the CH2CCH + O → CHCCH + OH reaction with all species adsorbed on Mo(110) was studied in harmonic transition-state theory on r2SCAN+rVV10//rev-vdW-DF2 (remark: the same calculation in rev-vdW-DF2 missed its lab check on barriers), where its log10 k_fwd (s⁻¹ per site, unit coverages) at 200 °C equals -1.9, its log10 k_fwd (s⁻¹ per site, unit coverages) at 300 °C equals 0.7, its log10 k_fwd (s⁻¹ per site, unit coverages) at 400 °C equals 2.5 and its log10(k_rev/s⁻¹) at 300 °C, per site at unit coverages equals 7.1.

An O atom (neighbours Ga at 1.87 Å (which has 5 O), Zn at 1.97 Å (4 O), In at 2.23 Å (5 O), In at 2.31 Å (6 O); 2.96 Å from the defect) at an O vacancy (charge 0; the missing O was bonded to 2 In and 2 Zn; nearest metals Zn at 1.6 Å, Zn at 1.7 Å, In at 1.9 Å, In at 2.6 Å and Ga at 3.4 Å) in amorphous In-Ga-Zn oxide (In:Ga:Zn = 2:1:2) was studied in r2SCAN with half a core hole (remark: such values missed their lab check; a learned potential made the glass), where its O K-edge XANES onset shift (same atom, with defect minus without) equals -0.31 eV and its defect-induced shift of the same atom's O K-edge absorption centroid equals 0.16 eV.

Within r²SCAN, N on O's site in amorphous Ga-Zn oxide (Ga:Zn = 2:1) (at an O site originally bonded to Ga at 1.87 Å, Ga at 1.90 Å, Ga at 1.94 Å, Fermi level at the conduction band minimum, against ½N2 and ½O2) (remark: a learned potential made the glass; not checked against measurements, and a related check on crystals missed; a single hole may be bound too weakly; one site in one model) is found to have an energy required to form the defect in charge state 0 of 4.24 eV.

Within ωB97X-D3(BJ), gaseous W(NtBu)(NMe2)2⁻ (doublet, anion of: (tert-butylimido)bis(dimethylamido)tungsten) is found to have a Hirshfeld charge on W of 0.19 e, a Hirshfeld charge of the tert-butylimido group of -0.51 e, a net Hirshfeld charge of each dimethylamido group of -0.34 e, a Hirshfeld atomic spin population of tungsten of 0.91, a Hirshfeld spin population of the tert-butylimido group of -0.02 and a Hirshfeld spin population per dimethylamido ligand of 0.06.

Within LAK on r2SCAN geometries, a Zn atom (bonded to 4 O; 3.27 Å from the defect) at an O vacancy holding one H (charge -1; as H on metal; the missing O was bonded to 1 In and 2 Zn; nearest metals Zn at 1.2 Å, In at 1.9 Å, Zn at 2.1 Å, Ga at 3.1 Å and Zn at 3.7 Å) in low-density amorphous InGaZnO4 (5.53 g/cm³) (remark: such values missed their lab check; a learned potential made the glass; metals trap two of the electrons, and in HSE06 such forms are almost never as stable as charge +1; includes a lasting rearrangement of the glass) is found to have a ⁶⁷Zn quadrupole coupling constant (C_Q) of 32.6 MHz.

Mo replacing Hf (Mo_{Hf}) in monoclinic hafnium oxide (net spin 2 μB at charge -2 and 1 μB at charge -3) was studied in HISS (remark: one charge is never the lowest (negative U); one charge would lose its carrier to a band; from an extrapolated curve; such values missed their lab check), where its structural relaxation energy of the q = -3 state from the atomic positions of the q = -2 state equals 1.29 eV and its Huang–Rhys factor on the q = -3 potential energy surface, starting from the q = -2 structure equals 43.

Within HSE06 on r2SCAN geometries, a Zn atom (bonded to 4 O; 2.46 Å from the defect) at an O vacancy (charge 0; the missing O was bonded to 2 Ga and 1 Zn; nearest metals Ga at 1.6 Å, Ga at 1.8 Å, Zn at 2.5 Å, Ga at 3.0 Å and Ga at 3.3 Å) in amorphous GaZnO_x (Ga/Zn = 5/1) (remark: such values missed their lab check; a learned potential made the glass) is found to have a ⁶⁷Zn quadrupole coupling constant (C_Q) of 25.9 MHz.

Within PBE0-D3(BJ)//ωB97X-D3(BJ), the gas-phase dissociative electron attachment e⁻ + TaO(OMe)3 → TaO(OMe)2 + OCH3⁻ (remark: not checked against measurements) is found to have a reaction threshold energy from thermochemistry at 0 K of 3.42 eV.